## tetragonal silver zinc phosphate (AgZnPO4) (I-4, no. 82), substitutional Sn on the P site (Sn(P)), 1 in 5
r²SCAN+rVV10 results
net spin moment of the cell: 1 μB
largest spin moment on one atom: 0.129 μB

## BaPtGa3, (100)-oriented film, about 11 Å thick, with Ge for the outermost Ga
DFT (PBEsol) results
work function: 3.73 eV

## monoclinic Cu3Ag6Pd3Sn4 (Cm, no. 8)
HSE06 hybrid DFT results
density of states within about 0.4 eV of the Fermi level: 0.275 states/eV per atom

## BaSr3Pt8Ge2Sb6 (Fmm2)
SevenNet-l3i5 (machine-learned potential) results
volume: 23.4 Å³/atom

## AuPd2InSn2 (P-3m1)
PET-MAD-S 1.6 (machine-learned potential) results
bulk modulus: 80 GPa

## BaSrPt2Al3 (Cm)
PET-MAD-S 1.6 (machine-learned potential) results
volume: 23.2 Å³/atom

## cubic Cu6BiO8 (Fm-3m, no. 225)
PBEsol+DMFT results
largest lasting moment of a d shell in the paramagnet: 0.788 μB
largest instantaneous moment of a d shell: 0.925 μB

## monoclinic molybdenum diarsenide (MoAs2) (C2/m, no. 12), substitutional Si on the Mo site (Si(Mo)), 1 in 12
r²SCAN+SOC results
remark: doubtful: it includes the strain energy of another functional's geometry
substitution energy: 2.94 eV